Calculated properties

At the HSE06 ΔSCF on r²SCAN geometries level, an antimony dopant on a nitrogen site in wurtzite aluminum nitride in P6₃mc (charge 0, atom: Al with 4 N at 1.92 to 1.94 Å, 3.1 Å from the defect) (remark: such values missed their lab check, which had only other elements) shows an Al 2p core-electron binding energy shift (ΔCEBE) relative to the pristine lattice of 0.38 eV.
At the r²SCAN ΔSCF level, an aluminum dopant on a hafnium site paired with an aluminum dopant on a hafnium site in monoclinic hafnium oxide (charge 0, atom: Al with 6 O at 1.83 to 2.20 Å, part of the defect) (remark: such values missed their lab check, which had only other elements) shows an Al 2p core-level shift with respect to Al_Hf in the -1 charge state of -0.44 eV, an Al 2p BE shift due to initial-state effects, relative to the Al-on-Hf defect at q = -1 of -0.50 eV and a final-state relaxation contribution to the Al 2p BE shift (reference: Al on the Hf sublattice at charge -1) of 0.06 eV.
At the HSE06 ΔSCF level, an Al atom (bonded to 5 O at 1.81 to 1.93 Å; 3.4 Å into the amorphous Al2O3 from the interface) in a stack of Al₂O₃ on GaAs(001) with Ga termination (remark: atoms' shifts narrowly missed their lab check; one small model of the interface; the frozen core made Al's shifts 12% off in test molecules) shows an aluminum 2p binding energy minus its average over the interior of the amorphous Al₂O₃ layer of 0.03 eV.
According to PBEsol ΔSCF on HSE06 geometries, an Al atom (bonded to 3 O at 1.71 to 2.20 Å and 1 N at 1.90 Å; 2.5 Å from the defect's centre; 1.0 Å into the amorphous Al2O3 from the interface at the N face (000-1) of Al0.25Ga0.75N) at an O vacancy (charge +2; 1.1 Å into the amorphous Al2O3 from the interface at the N face (000-1) of Al0.25Ga0.75N) in a stack of Al2O3 on Al0.25Ga0.75N(0001) (remark: atoms' shifts narrowly missed their lab check; one small model of the interface; the glass has partly ordered; includes a wider rearrangement of the stack; the frozen core made Al's shifts 12% off in test molecules; includes this model's interface dipole; not converged with the cell's size) has an Al 2p core-level shift relative to the mean binding energy inside defect-free Al₀.₂₅Ga₀.₇₅N of 2.34 eV and an initial-state Al 2p CLS vs. the mean line of the defect-free Al₀.₂₅Ga₀.₇₅N interior of 2.10 eV.
According to r²SCAN ΔSCF on HSE06 geometries, an Al atom (bonded to 5 O at 1.73 to 2.13 Å; 0.2 Å into the amorphous SiO2 from the SiO2/Al2O3 interface nearest the channel's lower face) in a stack of Al₂O₃/SiO₂ gate stack on Si(001) (remark: atoms' shifts narrowly missed their lab check; one small model of the interface; the frozen core made Al's shifts 12% off in test molecules; includes this model's interface dipole) has an aluminum 2p binding energy minus its average over the interior of the amorphous Al₂O₃ layer of 0.09 eV.
According to r²SCAN ΔSCF on HSE06 geometries, an Al atom (bonded to 4 O at 1.72 to 1.80 Å; 1.5 Å into the amorphous Al2O3 from the interface) in a stack of Al₂O₃ on (110)-oriented In₀.₅Ga₀.₅As (remark: atoms' shifts narrowly missed their lab check; one small model of the interface; the alloy is an ordered stand-in; the frozen core made Al's shifts 12% off in test molecules) has an aluminum 2p binding energy minus its average over the interior of the amorphous Al₂O₃ layer of -0.72 eV.
At the LAK ΔSCF on r²SCAN geometries level, an Al atom (bonded to 4 O at 1.79 to 1.82 Å; 2.7 Å into the amorphous Al2O3 from the electrode's outer plane) in a stack of amorphous Al2O3 between TiN(001) electrodes (remark: atoms' shifts narrowly missed their lab check; one small model of the interface; the stack has a lower, rebuilt form; the shift's zero is unsure by a few tenths of an eV; the frozen core made Al's shifts 12% off in test molecules) shows an Al 2p core-electron binding energy shift (ΔCEBE), zeroed at the mean for amorphous Al₂O₃ lying 3 to 5.5 Å from the metal of -0.03 eV.
At the r²SCAN ΔSCF level, a silicon dopant on a gallium site paired with an aluminum dopant on a gallium site in InGaZnO₄ (IGZO) in P2/m (Ga and Zn ordered in rows, charge +1, atom: Al with 4 O at 1.74 to 1.80 Å, part of the defect) (remark: such values missed their lab check, which had only other elements) shows an Al 2p core-level shift with respect to Al_Ga in the 0 charge state of 0.03 eV, an Al 2p BE shift due to initial-state effects, relative to the Al-on-Ga defect at q = 0 of -0.03 eV and a final-state relaxation contribution to the Al 2p BE shift (reference: Al on the Ga sublattice at charge 0) of 0.06 eV.